Relaxed structures from a DFT study of the aqueous cleavage of the Ta-O bond of TaO(OH)2-OTaO(OH)2 (a cluster model of Ta2O5) by H3PO4; 2 further explicit waters

They can include metastable forms and fragments. Learned potentials proposed many of the starting structures.

The reactants' complex (11 H, 13 O, 1 P and 2 Ta atoms, singlet), relaxed in B3LYP-D4 in a continuum of water:
27
pbc="F F F"
O -2.137 -0.896 -0.881
Ta -0.829 -2.039 -0.515
O -0.665 -1.276 1.574
O -1.426 -3.628 0.431
O 0.955 -1.186 -0.565
Ta 2.019 0.241 -1.151
O 1.125 1.839 -1.511
O 2.256 -0.279 -2.984
O 3.869 0.088 -0.653
O -2.762 1.302 0.372
P -1.517 2.17 0.83
O -0.585 1.318 1.674
O -2.205 3.299 1.73
O -0.874 2.894 -0.319
O 1.897 1.015 0.948
O -0.631 -2.889 -2.247
H -1.331 -1.608 2.197
H -2.169 -3.634 1.054
H 2.798 -1.014 -3.309
H 4.381 0.782 -0.208
H 0.331 2.276 -1.036
H -0.663 -0.268 1.654
H -2.616 2.969 2.547
H 0.956 1.189 1.272
H 2.334 0.475 1.626
H -2.527 0.451 -0.122
H 0.017 -3.592 -2.409

The products' complex (11 H, 13 O, 1 P and 2 Ta atoms, singlet), relaxed in B3LYP-D4 in a continuum of water:
27
pbc="F F F"
O 0.435 -0.81 -2.039
Ta -0.378 0.733 -2.411
O -1.899 0.346 -3.551
O 0.813 1.445 -3.759
O -1.918 0.603 -0.842
Ta 0.497 -1.654 1.753
O -0.622 -2.539 3.006
O 2.076 -2.587 2.249
O -0.158 -2.444 0.146
O 1 0.052 2.814
P -0.208 0.991 2.414
O 0.307 2.18 1.525
O -0.897 -0.056 1.456
O -0.998 1.497 3.559
O 0.199 2.093 -1.06
O 1.809 -0.643 0.243
H -2.669 0.926 -3.662
H 0.653 2.282 -4.223
H 3.027 -2.482 2.097
H -0.131 -2.013 -0.739
H -1.589 -2.585 3.06
H 0.272 2.069 0.512
H 2.211 0.221 0.427
H 0.967 2.623 -1.328
H -2.663 0.012 -1.038
H 1.438 -0.618 -0.682
H -1.574 0.358 0.073

An intermediate (11 H, 13 O, 1 P and 2 Ta atoms, singlet), relaxed in B3LYP-D4 in a continuum of water:
27
pbc="F F F"
O -2.601 -1.239 -0.511
Ta -0.913 -2.061 -0.351
O -0.923 -1.369 1.789
O -0.857 -3.782 0.532
O 0.535 -0.913 -0.417
Ta 1.479 0.808 -0.929
O 2.377 2.425 -1.278
O 1.068 0.454 -2.782
O 3.147 -0.174 -0.715
O -2.692 1.311 0.045
P -1.4 1.866 0.573
O -0.885 1.263 1.876
O -1.656 3.437 0.776
O -0.25 1.762 -0.486
O 1.656 1.075 1.282
O -0.833 -2.779 -2.131
H -1.634 -1.722 2.348
H -0.466 -3.921 1.409
H 0.571 -0.336 -3.047
H 3.18 -1.055 -0.315
H 2.796 3.291 -1.324
H -0.932 -0.366 1.895
H -0.907 3.915 1.171
H 0.747 1.138 1.709
H 2.162 0.4 1.761
H -2.704 -0.247 -0.318
H -0.064 -3.183 -2.562

An intermediate (11 H, 13 O, 1 P and 2 Ta atoms, singlet), relaxed in B3LYP-D4 in a continuum of water:
27
pbc="F F F"
O -2.181 0.671 -1.163
Ta -0.686 2.344 -1.507
O -0.071 1.322 -2.975
O -2.315 3.323 -1.82
O -0.056 1.666 0.088
Ta 0.346 0.186 1.458
O -1.399 0.513 2.218
O 1.556 1.388 2.346
O 0.711 -1.29 2.593
O 1.716 -0.542 0.024
P 0.753 -1.422 -0.842
O 1.143 -2.943 -0.688
O -0.565 -1.131 -0.045
O 0.718 -1.11 -2.301
O 0.448 3.888 -1.685
O 1.278 -3.83 1.829
H 0.248 0.385 -2.787
H -3.108 3.297 -1.262
H 1.728 2.305 2.083
H 0.924 -2.243 2.448
H -2.08 1.049 1.783
H 2.14 -4.197 2.084
H 1.198 -3.287 0.251
H 1.388 3.918 -1.448
H -2.733 0.402 -1.915
H -1.73 -0.143 -0.811
H 0.628 -4.519 2.044

An intermediate (11 H, 13 O, 1 P and 2 Ta atoms, singlet), relaxed in B3LYP-D4 in a continuum of water:
27
pbc="F F F"
O -1.693 -0.141 -0.845
Ta -0.18 1.514 -1.119
O 0.532 0.428 -2.576
O -1.695 2.303 -2.012
O 0.792 0.552 0.195
Ta 0.941 -0.783 1.65
O 2.544 -0.024 2.367
O 0.709 -2.048 3.074
O -0.592 0.265 2.37
O 2.047 -2.038 0.377
P 0.871 -2.713 -0.416
O 0.861 -4.194 -0.441
O -0.305 -2.011 0.358
O 0.884 -2.191 -1.913
O 0.971 3.04 -1.226
O -1.205 2.181 0.722
H 0.786 -1.213 -2.078
H 0.163 0.473 -3.473
H 0.004 -2.536 3.52
H -1.06 -0.027 3.166
H 3.208 0.504 1.897
H -2.144 2.42 0.668
H -2.657 2.258 -1.925
H 0.779 3.85 -1.724
H -2.179 -0.411 -1.639
H -1.292 -0.962 -0.442
H -1.092 1.506 1.466

The reactants' complex (11 H, 13 O, 1 P and 2 Ta atoms, singlet), relaxed in B3LYP-D4 in a continuum of water:
27
pbc="F F F"
O -1.664 -1.361 -1.169
Ta -0.584 -2.332 -0.126
O 0.165 0.791 -1.507
O -1.096 -1.971 1.676
O 1.122 -1.533 -0.419
Ta 2.128 0.127 -0.774
O 2.479 2.011 -0.975
O 2.707 -0.413 -2.511
O 3.738 -0.301 0.167
O -1.306 2.365 -0.045
P -2.068 1.492 0.912
O -3.066 0.517 0.142
O -3.074 2.447 1.704
O -1.218 0.686 1.876
O 1.311 0.644 1.229
O -0.633 -4.212 -0.522
H -0.332 1.496 -0.972
H -1.255 -1.007 1.897
H 2.616 -1.302 -2.89
H 3.923 -0.226 1.115
H 1.871 2.757 -1.078
H -0.5 0.073 -1.626
H -3.561 2.016 2.427
H -2.593 -0.203 -0.368
H 0.326 0.631 1.463
H 1.673 1.453 1.622
H -1.11 -4.645 -1.248
